DFT results

Ca<sub>2</sub>CdZnSe<sub>4</sub> (Amm2, #38) by WC => conduction-band effective mass 0.20 m_e
ZnAl<sub>2</sub>SnN<sub>4</sub> (I-42m, #121) by DFT-HSE06 => conduction-band effective mass 0.23 m_e
Zn<sub>2</sub>CdHgS<sub>4</sub> (P-42m, #111) by GLLB-SC => conduction-band effective mass 0.15 m_e
SnPb<sub>3</sub>Se<sub>2</sub>Te<sub>2</sub> (Fmm2, #42) by DFT-HSE06 => conduction-band effective mass 0.18 m_e
Ag2CdZn3Al2S8 (P1) by r2SCAN+SOC => conduction-band effective mass 0.22 m_e
Zr2TiSe3H3I3 (Cm) by r2SCAN+rVV10 => conduction-band effective mass 1.01 m_e
SrMgAlNbO6 (F-43m) by DFT-r2SCAN => conduction-band effective mass 0.41 m_e
H<sub>8</sub>PNF<sub>2</sub> (F-43m, #216) by DFT-r2SCAN => conduction-band effective mass 0.78 m_e
AgIn<sub>4</sub>AlTe<sub>8</sub> (P-42m, #111) by mBEEF => conduction-band effective mass 0.14 m_e
KRhS<sub>2</sub> (P-3m1, #164) by vdW-DF-cx => conduction-band effective mass 0.44 m_e
LaHTeSe (Pm, #6) by rMGGAC => conduction-band effective mass 1.22 m_e
CdZn<sub>3</sub>S<sub>2</sub>Se<sub>2</sub> (P3m1, #156) by AM05+U => conduction-band effective mass 0.14 m_e